r²SCAN ΔSCF on r²SCAN+rVV10 geometries run on OH- and H-passivated Ge(100)-2×1 (one of each per dimer, OH lining one side of the row and H the other), C atom (in C2H6In; bonded to 3 H and In; one of 2 alike) of the adsorbed product of the step O-H* + InMe3 → O-InMe2* + CH4, surface concentration Γ = 0.78 nm⁻² (remark: its lab check passed, but had no case like this; the product may have lower forms) finished: C 1s binding energy (referenced to the vacuum level of the adsorbate-free surface, calibrated to one measured line) = 288.39 eV
r²SCAN+rVV10 run on SiO2(0001) α-quartz surface bearing 9.7 F atoms per square nanometre, after each of 2.8 O atoms per square nanometre was swapped for 2 F atoms, removal of one surface atom as SiF4(g), lateral cell area of 1.44 nm² (remark: not checked against measurements; an upper bound) finished: removal energy at the easiest site found, with any ligands taken from the surface = 1.88 eV
r²SCAN+rVV10 run on HfO2(-111) (monoclinic, hydroxylated, 2.3 terminal OH nm⁻² + 2.3 bridging OH nm⁻²), C atom (bonded to 2 C and 2 Co) of intact adsorbed dicobalt hexacarbonyl tert-butylacetylene, surface concentration Γ = 0.76 nm⁻² finished: smallest bond length d(C–C) = 1.34 Å, upper end of the C–C bond-length range = 1.50 Å, smallest bond length d(C–Co) = 1.97 Å, largest bonded C–Co distance = 1.98 Å, height relative to the topmost heavy atom of the surface before adsorption = 3.5 Å
r2SCAN run on heavily doped AlSb (F-43m) with 1.56% substitution of Al by Ge ([Ge] = 2.7×10²⁰ cm⁻³), periodically repeated neutral impurity, at the pure host's r2SCAN+rVV10 lattice constants, SOC not included (remark: not checked against measurements) finished: calculated Eg(doped) − Eg(undoped), taken between host-like band edges = 0.017 eV
LAK on r²SCAN geometries run on amorphous In-Zn oxide (In:Zn = 1:3), O atom (bonded to 1 In and 3 Zn; 3.36 Å from the defect) at an O vacancy (charge 0; the missing O was bonded to 4 Zn; nearest metals Zn at 1.2 Å, Zn at 1.5 Å, Zn at 2.6 Å, Zn at 3.0 Å and Zn at 3.0 Å) (remark: such values missed their lab check; a learned potential made the glass; it may ionize in a larger cell; includes a lasting rearrangement of the glass) finished: ¹⁷O quadrupole coupling constant (C_Q) = -3.25 MHz
PBEsol ΔSCF on HSE06 geometries run on amorphous HfO2 on amorphous In3GaZn2O8, Ga atom (bonded to 5 O at 1.88 to 2.05 Å; 3.1 Å from the defect's centre; 3.5 Å into the amorphous In3GaZn2O8 from the interface) at an O vacancy with added 2 H (charge +4; 2.1 Å into the amorphous In3GaZn2O8 from the interface) in a stack (remark: atoms' shifts narrowly missed their lab check; one small model of the interface; includes a wider rearrangement of the stack; the passivant doesn't stay bonded at the defect) finished: Ga 2p binding energy shift relative to the average inside the defect-free amorphous In3GaZn2O8 = 0.81 eV, initial-state Ga 2p CLS vs. the mean line of the defect-free a-In3GaZn2O8 interior = 0.79 eV, ΔBE(Ga 2p), final-state component, w.r.t. avg. BE inside defect-free a-In3GaZn2O8 = 0.02 eV
RPBE//r²SCAN+rVV10 run on restructured C54 TiSi2(001) with 15.3 F nm⁻² adsorbed on the initially bare surface, removal of one surface atom as Ti(g), lateral cell area of 1.57 nm² (remark: not checked against measurements; a rebuilt layer, which a real surface needn't reach; an upper bound) finished: removal energy at the easiest site found, with any ligands taken from the surface = 7.02 eV
PW6B95-D3(BJ)//ωB97X-D3(BJ) run on gas-phase formation of MoO(CH3O)3Cl and HCl from MoO(CH3O)2Cl2 and CH3OH by protonolysis (remark: the same calculation in ωB97M-V missed its lab check on activation energies; the saddle lies below the separated products) finished: enthalpic barrier at 298 K from infinitely separated reactants along the singlet reaction path = 1.2 kJ/mol